Calculated properties

* Pd1 Pt2 Sb2 (space group R-3m, rhombohedral), ε_[11-20] = -2%, uniaxial: PBEsol density of electronic states g(E) within roughly 0.2 eV on either side of the Fermi level 0.364 states/eV per atom, total energy per atom referenced to zero strain 1.558 meV/atom, tension-positive uniaxial stress -1.278 GPa
* WTaPd4 (space group P4/mmm): PBEsol density of electronic states g(E) within roughly 0.2 eV on either side of the Fermi level 0.731 states/eV per atom
* Au1 Rh1 V1 (space group I4mm, tetragonal), keeping the NbRhAu lattice: N12 density of electronic states g(E) within roughly 0.2 eV on either side of the Fermi level 0.976 states/eV per atom, average Fermi velocity 2.183 10⁵ m/s, spin polarization around the Fermi energy 1.31 %, maximum atom-resolved spin moment 0.137 μ_B
* Mn1 U2 (space group P6/mmm, hexagonal): LDA density of electronic states g(E) within roughly 0.2 eV on either side of the Fermi level 1.727 states/eV per atom, average Fermi velocity 2.002 10⁵ m/s, spin polarization around the Fermi energy 7.02 %, maximum atom-resolved spin moment 0.965 μ_B
* Ga2 Sb2 Se3 Te3 (space group P2/m, monoclinic): MS-B86bl density of electronic states g(E) within roughly 0.2 eV on either side of the Fermi level 0.347 states/eV per atom
* Ru1 Zn7 (space group Fm-3m, cubic), ε_[001] = -2%, uniaxial: r²SCAN density of electronic states g(E) within roughly 0.2 eV on either side of the Fermi level 0.463 states/eV per atom, tension-positive uniaxial stress -1.676 GPa
* Ir1 La4 S2 Se1 (space group P2/m, monoclinic), ε_[001] = +2.4%, uniaxial: PBEsol density of electronic states g(E) within roughly 0.2 eV on either side of the Fermi level 0.743 states/eV per atom, total energy per atom referenced to zero strain 3.438 meV/atom, tension-positive uniaxial stress 1.871 GPa
* Ca1 O6 P1 Pd1 (space group P312, trigonal), -2.4% (0001) biaxial strain: r2SCAN+rVV10 (remark: doubtful: the average over energy may be far from the value at the Fermi level itself, and can even change the other way) density of electronic states g(E) within roughly 0.2 eV on either side of the Fermi level 0.646 states/eV per atom
* C5 Si1 Sn4 (space group R3m, rhombohedral): rev-vdW-DF2 density of electronic states g(E) within roughly 0.2 eV on either side of the Fermi level 0.199 states/eV per atom
* Sr2VPtO6 (space group Fm-3m): HSE06 (remark: doubtful) density of electronic states g(E) within roughly 0.2 eV on either side of the Fermi level 0.149 states/eV per atom
* Hf3PdO (space group Cmcm): GAM density of electronic states g(E) within roughly 0.2 eV on either side of the Fermi level 0.546 states/eV per atom
* Fe1 Ni6 Sb1 (space group P4/mmm, tetragonal): LDA (VWN) density of electronic states g(E) within roughly 0.2 eV on either side of the Fermi level 0.752 states/eV per atom, spin polarization around the Fermi energy -45.61 %, maximum atom-resolved spin moment 2.858 μ_B
* C4 Hf1 Mo1 Nb2 (space group C2/m, monoclinic), ε_[001] = -0.75%, uniaxial: vdW-DF-C09 density of electronic states g(E) within roughly 0.2 eV on either side of the Fermi level 0.420 states/eV per atom, total energy per atom referenced to zero strain 0.814 meV/atom, tension-positive uniaxial stress -3.223 GPa
* Co3 Pd1 (space group P-6m2, hexagonal): WC density of electronic states g(E) within roughly 0.2 eV on either side of the Fermi level 0.996 states/eV per atom, average Fermi velocity 2.988 10⁵ m/s, spin polarization around the Fermi energy -66.80 %, maximum atom-resolved spin moment 1.775 μ_B, E_MAE (easy axis > 0) 0.099 meV/atom, MCA energy density (+ easy axis, − easy plane) 1.348 MJ/m³
* In1 La1 Ni2 (space group Amm2, orthorhombic): r²SCAN density of electronic states g(E) within roughly 0.2 eV on either side of the Fermi level 0.445 states/eV per atom, average Fermi velocity 3.643 10⁵ m/s, energy relative to the Pmma phase 88.00 meV/atom
* cubic perovskite SrFeO3 (space group Pm-3m), +1% biaxial strain in the (001) plane: PBEsol density of electronic states g(E) within roughly 0.2 eV on either side of the Fermi level 0.227 states/eV per atom, spin polarization around the Fermi energy -29.58 %, maximum atom-resolved spin moment 2.790 μ_B, total energy per atom referenced to zero strain 2.052 meV/atom, average of the two in-plane principal stresses (tension taken as positive) 3.215 GPa; vs measured: unstrained SrFeO3 (cubic perovskite, Pm-3m): ordered moment 2.7 μB (for Fe, spiral order, near-stoichiometric oxygen)
* In1 Ni3 Sc4 (space group R-3m, rhombohedral), keeping the Sc4Pd3In lattice: AM05 density of electronic states g(E) within roughly 0.2 eV on either side of the Fermi level 0.712 states/eV per atom
* Ge3 Ir2 Ni2 Si1 (space group Pm, monoclinic), +3% (010) biaxial strain: rSCAN density of electronic states g(E) within roughly 0.2 eV on either side of the Fermi level 0.370 states/eV per atom
* Hf2 Nb1 Se6 (space group C2/m, monoclinic), keeping the Hf2VSe6 lattice: rev-vdW-DF2 density of electronic states g(E) within roughly 0.2 eV on either side of the Fermi level 0.375 states/eV per atom
* T′-La2CuO4 (space group I4/mmm), +1.8% shear strain between [001] and [110]: PBEsol density of electronic states g(E) within roughly 0.2 eV on either side of the Fermi level 0.143 states/eV per atom, total energy per atom referenced to zero strain 0.672 meV/atom, τ_shear 0.854 GPa
* W2NbAl5 (space group I4/mmm): TM density of electronic states g(E) within roughly 0.2 eV on either side of the Fermi level 0.532 states/eV per atom
* Nb2 Pt3 (space group I4/mmm, tetragonal): PBEsol density of electronic states g(E) within roughly 0.2 eV on either side of the Fermi level 0.545 states/eV per atom
* NiAs-type AlP, -1.5% (11-20) biaxial strain: MS2 density of electronic states g(E) within roughly 0.2 eV on either side of the Fermi level 0.101 states/eV per atom
* Al3 Cu3 Ni1 (space group R3m, rhombohedral): r²SCAN density of electronic states g(E) within roughly 0.2 eV on either side of the Fermi level 0.380 states/eV per atom